Calculated properties

| formula | case | functional | remark | zinc-67 quadrupolar coupling C_Q [MHz] |
|---|---|---|---|---|
| a-GaZnO (Ga:Zn = 1:5) | Zn atom (bonded to 4 O; 2.51 Å from the defect) at interstitial H (charge +1; as a hydroxyl; nearest metals Zn at 2.3 Å, Zn at 2.5 Å, Zn at 2.5 Å, Zn at 2.6 Å and Zn at 2.7 Å) | LAK on r2SCAN geometries | such values missed their lab check; a learned potential made the glass | 11.5 |
| a-InZnO (In:Zn = 1:5) | Zn atom (bonded to 4 O; 2.23 Å from the defect) at interstitial H (charge +1; as a hydroxyl; nearest metals Zn at 2.2 Å, Zn at 2.4 Å, Zn at 2.6 Å, Zn at 2.7 Å and In at 2.8 Å) | LAK on r2SCAN geometries | such values missed their lab check; a learned potential made the glass | -13.0 |